First-principles data

Task: estimate the DFT (PBE) result for AlGaCu2Te4 (I-4).
Answer: nearest-neighbor distance averaged over all atoms 2.621 Å, cell parameter a 6.104 Å, unit-cell parameter c 12.15 Å and mean Te-site bond distance (CN = 4) 2.639 Å